Calculated properties

W3TaSe4Te4 (space group P3m1, #156), neutral Te-on-Se antisite (site 1 of 4), 36-atom simulation cell / rVV10 / density of states within about 0.4 eV of the Fermi level 0.252 states/eV per atom